Calculated properties

Al3.467Y0.533C3 (space group R-3m), random alloy
functional: r2SCAN
remark: The cell didn't keep the structure that is given, since its atoms moved up to 1.5 Å from their sites, so its values are those of a distorted form
alloy mixing energy E<sub>mix</sub>: 68.3 meV atom⁻¹
symmetric Margules parameter W: 1.034 eV per shared site
crystal density: 3.32 g/cc
relative volume of mixing ΔV<sub>mix</sub>/V<sub>Vegard</sub>: 1.6 %

orthorhombic AlCrSe<sub>3</sub>(010) surface (space group Cmc2<sub>1</sub>, No. 36), terminated by Se over Se and Al
functional: r2SCAN+rVV10
E<sub>cleav</sub>: 18.8 meV Å⁻²
scalar surface stress ½ Tr f (positive if tensile): 0.1 N/m

triclinic AgPtF<sub>6</sub>(112) surface (space group P-1, No. 2), terminated by F over F and 4 F
functional: r2SCAN
electron work function: 8.32 eV

Ca3Al2P4 (space group C2/c), Al on P's site, site 8f at 0.11 0.33 0.48
functional: DD-RSH-CAM
remark: further charges may be stable
E(4+/3+) - E<sub>VBM</sub>: 0.30 eV
E<sub>CBM</sub> - E(4+/3+): 1.82 eV
E(3+/2+) - E<sub>VBM</sub>: 0.54 eV
E<sub>CBM</sub> - E(3+/2+): 1.58 eV
E(2+/1+) - E<sub>VBM</sub>: 0.59 eV
E<sub>CBM</sub> - E(2+/1+): 1.54 eV

YAgSn (space group P63mc), (10-10) surface, ending in half a plane of Y over AgSn
functional: r2SCAN
electron work function: 2.60 eV

tetragonal Be<sub>2</sub>SnGeP<sub>4</sub> (space group I-4, No. 82), vacant Be site (Va<sub>Be</sub>), site 2c at 0 0.5 0.25
functional: r2SCAN with HSE06 band edges
remark: further charges may be stable
emission linewidth at 300 K for electron capture by the -1 charge state: 0.25 eV

cubic Tb<sub>4</sub>Sb<sub>3</sub> (space group I-43d, No. 220), Fe at infinite dilution
functional: r2SCAN+rVV10
remark: it replaces Sb; with a chemical potential of -2.51 eV for the replaced atom
E<sub>sol</sub> relative to the pure solute element: 1.02 eV

orthorhombic ordered MgSe<sub>0.8</sub>S<sub>0.2</sub> (space group Immm, No. 71), vacant Mg site (Va<sub>Mg</sub>), site 2a at 0 0 0, in the growth that favours it most
functional: r2SCAN with HSE06 band edges
remark: further charges may be stable
formation energy E<sub>f</sub> of the defect with charge +4 for a Fermi level at the top of the valence band: 1.44 eV
formation energy E<sub>f</sub> of the defect with charge +2 for a Fermi level at the top of the valence band: 1.32 eV
formation energy E<sub>f</sub> of the defect with charge +1 for a Fermi level at the top of the valence band: 2.40 eV
formation energy E<sub>f</sub> of the defect with charge 0 for a Fermi level at the top of the valence band: 2.04 eV
formation energy E<sub>f</sub> of the defect with charge -1 for a Fermi level at the top of the valence band: 2.32 eV
formation energy E<sub>f</sub> of the defect with charge -2 for a Fermi level at the top of the valence band: 2.84 eV

orthorhombic Y<sub>3</sub>Co<sub>2</sub>(010) surface (space group Pnnm, No. 58), terminated by Y over Co, Y, Y and Co
functional: r2SCAN
electron work function: 2.45 eV

tetragonal Cu<sub>2</sub>BeSnSe<sub>4</sub>(102) surface (space group I-4, No. 82), terminated by Se over Cu<sub>2</sub>BeSnSe, from the bulk band edges
functional: HSE06
IP: 5.86 eV

Nb2PdS6 (space group C2/m), dilute Cu solute
functional: r2SCAN+rVV10
remark: it replaces Pd
solution energy referenced to the solute chemical potential at saturation: 0.66 eV
volume change of the host lattice: -1.5 Å³ per solute atom
solute magnetic moment: 0.1 Bohr magnetons

hexagonal Ti<sub>6</sub>Si<sub>2</sub>B (space group P-62m, No. 189), Y at infinite dilution
functional: r2SCAN
remark: it replaces Ti
solution energy referenced to the solute chemical potential at saturation: 1.75 eV
volume change of the host lattice: 12.0 Å³ per solute atom